DFT results

With r2SCAN, we obtain for BaSnN2 (space group No. 122) an elastic tensor component C11 of 197 GPa, an elastic tensor component C12 of 64.3 GPa, an elastic tensor component C13 of 67.9 GPa, an elastic tensor component C33 of 82.3 GPa, an elastic tensor component C44 of 45.2 GPa and an elastic tensor component C66 of 16.3 GPa.
Calculations on SrCuPS4 (space group No. 82) with r2SCAN+rVV10 and r2SCAN yield an elastic tensor component C16 of -4.0 GPa.
With r2SCAN+rVV10 and r2SCAN, we obtain for Se2O2F2 (space group No. 5) an elastic tensor component C46 of -1.9 GPa.
With r2SCAN+U and HSE06, we obtain for In3MoO7 (space group No. 4) an elastic tensor component C44 of 78.7 GPa, an elastic tensor component C55 of 75.7 GPa, an elastic tensor component C66 of 69.7 GPa, an elastic tensor component C15 of -14.7 GPa, an elastic tensor component C25 of 16.8 GPa and an elastic tensor component C35 of -1.8 GPa.